First-principles data

[PET-OMat-S (machine-learned potential)] rhombohedral Mg2PH (space group #166) (remark: doubtful: it relaxed to a cell whose proportions differ from the given one's by over 8%): volume = 15 Å³/atom
[HSE06] tetragonal Hf2Ir2BiSb (space group #115): formation energy = -1.0 eV/atom
[OFR2] cubic V4FeW3 (space group #229): volume = 14 Å³/atom
[MACE-MPA-0 (machine-learned potential)] tetragonal CuIn2AsSe2 (space group #119), (001) plane strained biaxially by +3%, remaining dimensions unchanged: energy relative to the unstrained cell = 15.28 meV/atom, mean in-plane stress, positive in tension = 2.856 GPa
[PET-OMat-S (machine-learned potential)] tetragonal LaNiGe (space group #129): shear modulus (Hill average) = 28.09 GPa, Young's modulus (Hill average) = 73.88 GPa, elastic constant C11 = 122.4 GPa, elastic constant C12 = 36.95 GPa, elastic constant C13 = 47.71 GPa, elastic constant C33 = 91.73 GPa
[PBEsol] tetragonal Zr2Pt2GaSb (space group #122), +1.6% [110] uniaxial strain (remark: doubtful): mean electronic relative permittivity = 17.79, long-wavelength refractive index (mean over directions) = 4.218
[vdW-DF3-opt2] NbRh (space group P2/m): density of states within about 0.4 eV of the Fermi level = 0.981 states/eV per atom
[HSE06] monoclinic YSbV2O8 (space group #3): computed smallest direct gap = 3.678 eV